Simulation summary

According to r²SCAN+rVV10, a free-standing Hf0.5Zr0.5O2 slab (parent phase: polar orthorhombic Pca21, orientation: (001), cation layers: 6) (polar axis c, Hf and Zr in alternate planes, 1×2 cell, with 2 × (OH⁻ added on the positive face and H⁺ added on the negative face), doped with 2 In for Hf and 1 O vacancy per 53 Å² cell, dopants in the outermost cation layer at the polarization's negative face) (remark: not checked against measurements; includes a lasting rearrangement of the host; sensitive to the arrangement of H) has a change in vacuum-level offset upon doping (positive-polarization face minus negative-polarization face) of -0.04 eV.
At the r²SCAN+rVV10 level, a free-standing ZrO2 slab (parent phase: polar orthorhombic Pca21, orientation: (001), cation layers: 6) (polar axis c, 1×2 cell, with 2 × (OH⁻ added on the positive face and H⁺ added on the negative face), doped with 1 La for Zr and 1 interstitial H per 53 Å² cell, dopants in the outermost cation layer at the polarization's positive face) (remark: not checked against measurements; sensitive to the arrangement of H) shows a change in vacuum-level offset upon doping (positive-polarization face minus negative-polarization face) of -0.29 eV.
According to r²SCAN on r²SCAN+rVV10 geometries, a free-standing Hf0.5Zr0.5O2 slab (parent phase: polar orthorhombic Pca21, orientation: (001), cation layers: 6) (polar axis c, Hf and Zr in alternate planes, 1×2 cell, with 2 × (OH⁻ added on the positive face and H⁺ added on the negative face), doped with 1 La for Hf and 1 F for O per 53 Å² cell, dopants in the outermost cation layer at the polarization's negative face) (remark: not checked against measurements; sensitive to the arrangement of H) has a change in vacuum-level offset upon doping (positive-polarization face minus negative-polarization face) of 0.02 eV.
According to PBEsol on r²SCAN+rVV10 geometries, a free-standing (001) slab of monoclinic (P21/c) Hf0.5Zr0.5O2 with 6 cation layers (Hf and Zr in alternate planes, 2×1 cell, bare, doped with 2 Y for Hf and 1 O vacancy per 53 Å² cell, dopants in the middle layers) (remark: not checked against measurements; its sign can depend on which middle layer the dopants took) has a dopant-induced change in the vacuum energy difference across the slab (surface with higher E_vac before doping minus the opposite surface) of 0.12 eV.
According to r²SCAN+rVV10, a free-standing (111) film of 6 cation layers cut from polar orthorhombic (Pca21) Hf0.5Zr0.5O2 (polar axis c, Hf and Zr in alternate planes, 1×2 cell, with 2 × (OH⁻ added on the positive face and H⁺ added on the negative face), doped with 1 Si for Hf per 91 Å² cell, dopants in the outermost cation layer at the polarization's positive face) (remark: not checked against measurements; includes a lasting rearrangement of the host; sensitive to the arrangement of H) has a change in vacuum-level offset upon doping (positive-polarization face minus negative-polarization face) of -0.08 eV.
According to r²SCAN+rVV10, a T-phase (P42/nmc) Hf0.5Zr0.5O2 (101) film with 6 layers of metal ions and vacuum on both sides (indexed on a 3.6 × 3.6 × 5.2 Å cell, Hf and Zr in alternate planes, with 2 H2O taken up on each face, doped with 1 Ti for Hf per 45 Å² cell, dopants in the second cation layer at the face with the higher vacuum level before doping) (remark: not checked against measurements; sensitive to the arrangement of H) has a dopant-induced change in the vacuum energy difference across the slab (surface with higher E_vac before doping minus the opposite surface) of -0.03 eV.
According to r²SCAN on r²SCAN+rVV10 geometries, a free-standing Hf0.5Zr0.5O2 slab (parent phase: polar orthorhombic Pca21, orientation: (100), cation layers: 6) (polar axis c, Hf and Zr in alternate planes, 1×2 cell, bare, doped with 1 Zn for Hf and 1 O vacancy per 51 Å² cell, dopants in the middle layers) (remark: not checked against measurements; the doped film is only metastable; includes a rearrangement of a face; its sign can depend on which middle layer the dopants took) has a dopant-induced change in the vacuum energy difference across the slab (surface with higher E_vac before doping minus the opposite surface) of 0.07 eV.